{"compound": "hexagonal Pd₂Si", "space_group": "P6̄2m", "system": "Cl trapped at a vacancy of Pd, lowest of the distinct Pd sites, coordination of Cl: 6 Pd + 5 Si, host Si atoms moved off lattice positions", "method": "r2SCAN", "Bader charge of Cl [e]": -0.54, "Bader volume of Cl [Å³]": 18.4}
{"compound": "hydroxylated monoclinic HfO₂(001) surface (7.6 bridging OH/nm²)", "system": "Cl atom (bonded to Al; accepting an H bond from O; one of 2 alike) of intact adsorbed AlCl3, surface coverage 0.95 nm⁻²", "method": "r2SCAN on r2SCAN+rVV10 geometries", "remark": "at best metastable, as a reacted form is lower", "Bader charge of Cl (ground state) [e]": -0.80, "Bader charge of Cl (with the core hole, counting its charge) [e]": 0.02, "adsorbate's gain of Bader electrons with the core hole (which overstates the charge transfer)": 0.12}
{"compound": "clean (100) surface of germanium with p(2×2) ordering of buckled dimers", "system": "Cl atom (bonded to Ge of the surface; one of 2 alike) of the adsorbed product of the step MoO2Cl* → MoO2* + Cl* (earlier: MoO2Cl2 dissociates at its bond to Cl), surface coverage 0.78 nm⁻²", "method": "r2SCAN on r2SCAN+rVV10 geometries", "remark": "the product may have lower forms", "Bader charge of Cl (ground state) [e]": -0.55, "Bader charge of Cl (with the core hole, counting its charge) [e]": 0.08, "adsorbate's gain of Bader electrons with the core hole (which overstates the charge transfer)": 0.28, "range of the initial-state Cl 2p3/2 shifts over the like atoms (highest less lowest) [eV]": 0.09}
{"compound": "an extra Cl atom in amorphous Ta50C25N25", "system": "in one cell, at the most stable site, with nearby atoms Ta 2.49, Ta 2.53, Ta 3.08 Å away", "method": "r2SCAN", "remark": "a most stable site has a host atom moved to another place, and a lower one may have been missed; a learned potential made the glass", "Bader charge of Cl [e]": -0.73, "rough partial volume of Cl [Å³]": 7.0, "largest displacement of a host atom (one of N) [Å]": 4.79}
{"compound": "wurtzite (B4) ZnO with a bare (101̄0) surface", "system": "Cl atom (in BCl2; bonded to B) of reacted BCl3 (split into BCl2 (on O and Zn) and Cl (on Zn)), surface coverage 0.75 nm⁻²", "method": "r2SCAN on r2SCAN+rVV10 geometries", "remark": "other products may be lower", "Bader charge of Cl (ground state) [e]": -0.69, "Bader charge of Cl (with the core hole, counting its charge) [e]": 0.04, "adsorbate's gain of Bader electrons with the core hole (which overstates the charge transfer)": 0.20}
{"compound": "Cu2O", "space_group": "Pn-3m", "system": "Cl on O's site next to a vacancy of Cu, charge 0, atom: Cl with 3 Cu at 2.15 Å, part of the defect", "method": "r2SCAN", "Bader charge of Cl (ground state) [e]": -0.51}
{"compound": "bare Co(0001) surface", "system": "Cl atom (bonded to W) of intact adsorbed WCl5, surface coverage 1.19 nm⁻²", "method": "r2SCAN on r2SCAN+rVV10 geometries", "Bader charge of Cl (ground state) [e]": -0.52}
{"compound": "bare α-Al₂O₃ (0001) substrate", "system": "Cl atom (in Cl5W; bonded to W; one of 3 alike) of reacted WCl6 (split into Cl5OW (with O from the slab, on Al) and Cl (on Al)), surface coverage 0.73 nm⁻²", "method": "r2SCAN on r2SCAN+rVV10 geometries", "remark": "other products may be lower", "Bader charge of Cl (ground state) [e]": -0.46, "range of the initial-state Cl 2p3/2 shifts over the like atoms (highest less lowest) [eV]": 0.30}